DFT results

* TiSi [Cmmm, orthorhombic], +3% biaxial strain in the (001) plane, other dimensions held: DFT-LDA lowest zone-center optical phonon frequency (negative if imaginary) 125.3 cm^-1
* Al₂PAs [P3m1, trigonal]: DFT-LDA lowest zone-center optical phonon frequency (negative if imaginary) 50.55 cm^-1, average ε∞ 8.864
* CaCl2-type CaBr₂, -1% uniaxial strain along [010]: DFT (PBEsol) lowest zone-center optical phonon frequency (negative if imaginary) 36.63 cm^-1, average ε∞ 3.320, isotropically averaged refractive index n(λ → ∞) 1.822
* Ge₃Si [P3m1, trigonal]: Tersoff (force field) lowest zone-center optical phonon frequency (negative if imaginary) 74.22 cm^-1